First-principles data

Q: What does WC give for KNaPdH4 (I-4m2, tetragonal) (remark: doubtful)?
A: The hole mass (harmonic mean over directions) is 3.066 m_e.

Task: estimate the DFT-LDA result for a sheet of WMoS4 (Pmma, orthorhombic) (thickness 1 layer).
Answer: electron affinity 4.3 eV

Q: What does DFT (PBE) give for a sheet of zirconium nitride chloride?
A: The electron affinity is 4.6 eV.

Task: estimate the DFT (PBE) result for the (001) AgAl3 surface (C2/m, monoclinic) (14.4 Å thick).
Answer: work function 3.9 eV